First-principles data

| Compound | Space group | Functional | Result |
|---|---|---|---|
| C14H14N4O2 | P-1 | r²SCAN+rVV10 | mean C Bader volume 9.1 Å³; mean H Bader volume 6.3 Å³; mean O Bader volume 18.0 Å³; mean N Bader volume 11.4 Å³ |
| PbUZrO6 | P-31c | r²SCAN shifted to the HSE06 gap | direct absorption edge (α = 1 μm⁻¹) 3.35 eV; calculated absorption onset relative to the band gap 0.27 eV; direct absorption edge (α = 10 μm⁻¹) 4.09 eV; direct-transition absorption coefficient α(589 nm) 0.00 per μm; maximum theoretical PV efficiency for a 0.5-micrometer-thick absorber (direct absorption only) 2.0 % |
| Cu2HoGdO4 | P-3m1 | r2SCAN | in-plane electron effective mass m*_ab 0.87 m₀; effective mass of electrons along the crystallographic c axis 3.3 m₀ |
| CoSiO3 | Pbca | HSE06 | largest absolute integrated magnetization in any Co atomic sphere 2.64 μB |
| FeB2O4 | P-1 | r²SCAN+U | E_f -2.33 eV per atom |
| Ir5Zr4Y | P4/mmm | r2SCAN | wavelength of the dip in R(λ) 510 nm; dip reflectance 36 % |
| Tl2Mg5 | Ibam | r2SCAN | calculated bandgap 0.00 eV |
| AlNbHf2 | P4/mmm | r2SCAN | volume-normalised absorption cross-section of a small spherical particle in water over 400–700 nm 13 μm²/μm³; volume-normalised absorption cross-section of a small spherical particle in water over 700–1350 nm 4.4 μm²/μm³ |
| ZrTeSe | P63mc | r²SCAN+rVV10 | E_f -1.30 eV per atom |
| MnBr2F8 | P-1 | r²SCAN+rVV10 shifted to the HSE06 gap | calculated absorption onset relative to the band gap 0.75 eV; direct absorption edge (α = 10 μm⁻¹) 2.85 eV; direct-transition absorption coefficient α(589 nm) 0.00 per μm; maximum theoretical PV efficiency for a 0.5-micrometer-thick absorber (direct absorption only) 5.4 % |
| CuIrY2C | P4/mmm | r2SCAN | mean Bader charge on yttrium atoms 1.74 e; mean Bader charge on iridium atoms -0.91 e; mean Bader charge on copper atoms -1.11 e; mean Bader charge on carbon atoms -1.45 e |
| C16H14FeN6S4 | P-1 | r²SCAN+rVV10 | density-of-states mass of conduction electrons 3.0 m₀; effective density of states for electrons at room temperature 1.3e+20 cm⁻³; E(next same-spin CB) − E(lowest CB) 0.12 eV; E_CBM(opposite spin) − E_CBM 0.08 eV; hole mass 8.4 m₀; valence band DOS mass 7.0 m₀ |
| weberite Pb2Sb2O7 | Ima2 | r²SCAN shifted to the HSE06 gap | direct absorption edge (α = 1 μm⁻¹) 3.49 eV; calculated absorption onset relative to the band gap 0.29 eV; direct absorption edge (α = 10 μm⁻¹) 4.18 eV; direct-transition absorption coefficient α(589 nm) 0.00 per μm; maximum theoretical PV efficiency for a 0.5-micrometer-thick absorber (direct absorption only) 1.3 % |
| CdP2O6 | C2/c | r2SCAN | bulk modulus −V(∂P/∂V) 48.9 GPa |
| Ni5FeO10B2 | Pmc2_1 | r²SCAN+U | mean Ni Bader volume 8.4 Å³; mean Fe Bader volume 7.5 Å³; mean B Bader volume 1.5 Å³; mean O Bader volume 11.4 Å³ |
| PdLi2Sb | F-43m | r2SCAN | absorptive part ε_2 of the interband dielectric function averaged from 800 to 2500 nm 4.7 |
| Ca2Pd4BiSb3 | P-4m2 | r2SCAN | electric field gradient (EFG) V_zz at calcium nuclei 0.65 ×10²¹ V/m²; EFG asymmetry parameter η at the Ca site 0.07; unsigned quadrupole coupling constant (QCC) of Ca 0.639 MHz; highest Ca NQR frequency 0.137 MHz; electric field gradient (EFG) V_zz at bismuth nuclei -47.3 ×10²¹ V/m²; EFG asymmetry parameter η at the Bi site 0.00 |
| TeSe2 | R-3m | r²SCAN+rVV10 | electric field gradient (EFG) V_zz at tellurium nuclei 1.80 ×10²¹ V/m²; EFG asymmetry parameter η at the Te site 0.00; electric field gradient (EFG) V_zz at selenium nuclei 2.04 ×10²¹ V/m²; EFG asymmetry parameter η at the Se site 0.00 |
| K3Fe2(PO4)3 | C2/c | r²SCAN+U | E_f -2.38 eV per atom |
| Hg9O2F14 | P-3 | r²SCAN+rVV10 | volume per atom 15.2 Å³/atom |
| CdY2PbO6 | R3 | r2SCAN | energy above hull (E_hull) 38 meV atom⁻¹; atomization energy per atom 5.38 eV per atom; calculated density 6.86 g/cm3; formation energy per atom including spin-orbit coupling -2.438 eV per atom |
| Hf2ZrNiIr2Al3 | Amm2 | r2SCAN | free-carrier plasma energy without interband screening 3.70 eV; minimum unscreened ħω_p over polarizations 1.82 eV; lowest plasmon energy ħω_pl 17.35 eV; solar-weighted absorptance of an optically thick sample 43 %; visible light transmittance of a 10 nm film 19 %; spectral extent of optical hyperbolicity 0.00 eV |
| AuCuNa4As2 | C2/m | r2SCAN | mean Bader charge on sodium atoms 0.82 e; mean Bader charge on copper atoms -0.05 e; mean Bader charge on gold atoms -0.73 e; mean Bader charge on arsenic atoms -1.24 e |
| Pt2NiCuO6 | Cmmm | r²SCAN+U shifted to the HSE06 gap | refractive index n along [100] at λ = 589 nm 2.70; refractive index for 589 nm light polarised parallel to the b-axis 2.88; refractive index for 589 nm light polarised parallel to the c-axis 2.85 |
| Zn2CuIr | Cmmm | r2SCAN | Ir 5d orbital occupancy per atom 8.5; barycentre of the filled part of the Ir 5d band referenced to the Fermi energy -2.78 eV; Cu 3d orbital occupancy per atom 9.8; barycentre of the filled part of the Cu 3d band referenced to the Fermi energy -3.29 eV; Zn 3d orbital occupancy per atom 10; barycentre of the filled part of the Zn 3d band referenced to the Fermi energy -7.53 eV |
| Cs10Te4Se | I4/m | r²SCAN+rVV10 | Cs 5p orbital occupancy per atom 6.0; centroid of the occupied Cs 5p PDOS (E_VBM = 0) -8.53 eV; Te 5s orbital occupancy per atom 1.9; centroid of the occupied Te 5s PDOS (E_VBM = 0) -8.80 eV; Te 5p orbital occupancy per atom 5.4; centroid of the occupied Te 5p PDOS (E_VBM = 0) -0.29 eV |
| Mo10Tl3O30 | C2/m | r²SCAN+U | 6s-projected local density of states at the Fermi level per eV per thallium atom 0.00; 6p-projected local density of states at the Fermi level per eV per thallium atom 0.00; 4d-projected local density of states at the Fermi level per eV per molybdenum atom 0.034; 2p-projected local density of states at the Fermi level per eV per oxygen atom 0.006 |
| Ag2GeS3 | P21/c | r²SCAN shifted to the HSE06 gap | calculated absorption onset relative to the band gap 0.26 eV; direct absorption edge (α = 10 μm⁻¹) 3.28 eV; direct-transition absorption coefficient α(589 nm) 0.00 per μm; maximum theoretical PV efficiency for a 0.5-micrometer-thick absorber (direct absorption only) 14.1 % |
| Na2In2As3 | C2/m | r²SCAN+rVV10 | E_f -0.42 eV per atom |
| AlV4Ti | Cmmm | r2SCAN | E_f -0.13 eV per atom |
| BiPm6O12 | R-3 | r2SCAN | d_NN(Bi–O) 2.12 Å; d_NN(Pm–O) 2.30 Å |
| Ca4Sb3 | Pbam | r²SCAN+rVV10 | ΔE(VB1–VB2) 0.00 eV |